Simulation summary

Task: estimate the PET-MAD-S 1.6+D3(BJ) (machine-learned potential) result for GaSeS (space group P-1) (remark: without LO-TO splitting).
Answer: highest zone-center phonon 412 cm⁻¹

Q: What does rVV10 give for C₅₀H₆₀N₄S₂ (space group P-1) (at 4 GPa) (remark: doubtful: the cell isn't fully relaxed; without LO-TO splitting)?
A: The highest zone-center phonon is 3171 cm⁻¹.

Q: What does PET-MAD-S 1.6 (machine-learned potential) give for Rh₄Zn₃Bi (space group I4/mmm) (remark: without LO-TO splitting)?
A: The highest zone-center phonon is 212 cm⁻¹.

Q: What does SevenNet-0+D3(BJ) (machine-learned potential) give for InB6Sb7 (space group R3) (remark: without LO-TO splitting)?
A: The highest zone-center phonon is 527 cm⁻¹.

Task: estimate the r²SCAN result for HfTi₂N₃ (space group P2₁/m) (remark: without LO-TO splitting).
Answer: highest zone-center phonon 607 cm⁻¹

Task: estimate the GGA-PBEsol result for HfCr₂AlC₂ (space group P6₃/mmc) (remark: without LO-TO splitting).
Answer: highest zone-center phonon 625 cm⁻¹

Task: estimate the PET-OMAD-S (machine-learned potential) result for In8N7Sb (space group P-4m2) (remark: without LO-TO splitting).
Answer: highest zone-center phonon 535 cm⁻¹

Task: estimate the SevenNet-0 (machine-learned potential) result for SrGeF6 (space group Fm-3m) (remark: without LO-TO splitting).
Answer: highest zone-center phonon 623 cm⁻¹

Q: What does SevenNet-0 (machine-learned potential) give for Na₄LiI₅ (space group R-3m) (remark: without LO-TO splitting)?
A: The highest zone-center phonon is 199 cm⁻¹.

Q: What does PET-OMat-S (machine-learned potential) give for HfAgZn₂ (space group Fm-3m) (remark: without LO-TO splitting)?
A: The highest zone-center phonon is 175 cm⁻¹.

Q: What does SevenNet-0 (machine-learned potential) give for NbWRu₂Ni₂ (space group Imm2) (remark: without LO-TO splitting)?
A: The highest zone-center phonon is 348 cm⁻¹.

Task: estimate the PET-OMat-S (machine-learned potential) result for HfTiV₂N₄ (space group Pmm2) (remark: without LO-TO splitting).
Answer: highest zone-center phonon 608 cm⁻¹

Q: What does LDA give for C₂H₆Zn (space group P2₁/c) (at 8 GPa) (remark: without LO-TO splitting)?
A: The highest zone-center phonon is 3075 cm⁻¹.

Task: estimate the rVV10 result for C₁₈H₁₀Cl₂O₂S₂ (space group P-1) (uniaxially strained by -1.2% along [100]) (remark: without LO-TO splitting).
Answer: highest zone-center phonon 3131 cm⁻¹

Task: estimate the r²SCAN result for Cs₂HI (space group P4/mbm) (+1% biaxial strain parallel to (001)) (remark: without LO-TO splitting).
Answer: highest zone-center phonon 603 cm⁻¹

Q: What does PET-OMat-S (machine-learned potential) give for LaFeGa₅ (space group P4/mmm) (remark: not the ground state; without LO-TO splitting)?
A: The highest zone-center phonon is 233 cm⁻¹.

Task: estimate the MACE-MPA-0 (machine-learned potential) result for In₃Al₅PAs₇ (space group Pm) (remark: without LO-TO splitting).
Answer: highest zone-center phonon 405 cm⁻¹

Q: What does r²SCAN give for Mn4Co3Fe (space group P4/mmm) (remark: doubtful; without LO-TO splitting)?
A: The highest zone-center phonon is 313 cm⁻¹.

Q: What does GGA-PBEsol give for Zr3Ir2RhAl3 (space group P-62m) (remark: without LO-TO splitting)?
A: The highest zone-center phonon is 335 cm⁻¹.

Task: estimate the PET-OMat-S (machine-learned potential) result for CoPtCuAl₃ (space group Cmmm) (remark: without LO-TO splitting).
Answer: highest zone-center phonon 358 cm⁻¹

Q: What does PET-OMat-S (machine-learned potential) give for RuCo3Cu (space group R3m) (remark: without LO-TO splitting)?
A: The highest zone-center phonon is 271 cm⁻¹.

Q: What does rVV10 give for C₄H₁₀Br₂CuN₁₀ (space group P-1) (at 4 GPa) (remark: without LO-TO splitting)?
A: The highest zone-center phonon is 3326 cm⁻¹.

Q: What does GGA-PBEsol give for MgZn₅Se₆ (space group P3m1) (lattice fixed to that of MgZn₅S₆) (remark: without LO-TO splitting)?
A: The highest zone-center phonon is 403 cm⁻¹.

Task: estimate the GGA-PBEsol result for CrFe5Pd2 (space group I4/mmm) (remark: doubtful; without LO-TO splitting).
Answer: highest zone-center phonon 278 cm⁻¹